CaIr2P2 (space group I4/mmm, no. 139); r²SCAN; crystal density 10.34 g/cc; energy above the convex hull of competing phases 172 meV/atom; total density of states (TDOS) at EF 0.40 per eV per atom
Mg3Au (space group P63/mmc, no. 194); PBEsol; crystal density 5.63 g/cc; total density of states (TDOS) at EF 0.29 per eV per atom
NaCaGaN2 (space group P2/m, no. 10); r2SCAN+rVV10; crystal density 4.03 g/cc; energy above the convex hull of competing phases 93 meV/atom; cohesive energy 3.81 eV per atom
CdThF6 (space group Cmmm, no. 65); r²SCAN; crystal density 7.61 g/cc; cohesive energy 5.23 eV per atom